LAK on r2SCAN geometries run on amorphous InGaZnO4, O atom (bonded to 2 In, 1 Ga and 1 Zn; 3.99 Å from the defect) at an O vacancy holding one H (charge +1; as H on metal; the missing O was bonded to 2 Ga and 1 Zn; nearest metals Zn at 2.2 Å, Ga at 2.2 Å, Ga at 2.4 Å, Zn at 2.8 Å and Ga at 3.2 Å) (remark: such values missed their lab check; a learned potential made the glass) finished: ¹⁷O quadrupole coupling constant (C_Q) = 2.39 MHz